First-principles data

DFT-r2SCAN predicts that Mn2Fe3NiB3 (Fmmm) has a shear modulus of 139 GPa and a Young's modulus of 338 GPa.
r2SCAN+U+rVV10 predicts that monoclinic GaSc₄Fe₆MnO₁₈ (P2₁/c, monoclinic) has a shear modulus of 75 GPa and a Young's modulus of 199 GPa.